Simulation summary

Compound & System & Functional & Remark & Areal density of H(film)–Ti(electrode) contacts [per nm²] & Shortest H(film)–Ti(electrode) distance [Å] & Mean separation of film H and electrode Ti atoms in contact across the interface [Å] & Areal density of O(film)–Ti(electrode) contacts [per nm²] & Shortest O(film)–Ti(electrode) distance [Å] & Mean separation of film O and electrode Ti atoms in contact across the interface [Å] \\
\hline
MFM capacitor at V = 0 (film: Pca21 Hf$_{0.5}$Zr$_{0.5}$O$_{2}$ (001), both electrodes: TiN (111) with Ti termination) & 8 cation planes thick, ordered alloy, rock-salt TiN strained to fit the film, abrupt single-domain model, polarization counted from cubic fluorite, with 1/2 O added and 1/2 H added for each outermost cation at its top interface, polarized away from the top interface, at the interface that the polarization points away from & r2SCAN+rVV10 & not checked against measurements; the film became distorted at an interface & 5.0 & 1.84 & 1.92 & 34.1 & 1.98 & 2.18 \\